Si/Ti-terminated TiSi(210) with one Ti atom 0.8 Å below the surface replaced by Ga, a > c > b / rev-vdW-DF2 / Ga z-coordinate relative to the top atoms of the clean slab (positive towards vacuum): -0.34 Å / distance of Ga from the ideal lattice position: 0.51 Å / nearest-neighbor Ga–Si distance: 2.60 Å / nearest-neighbor Ga–Ti distance: 3.08 Å / net Bader charge of Ga: 0.18 e / maximum relaxation distance of any host atom: 0.16 Å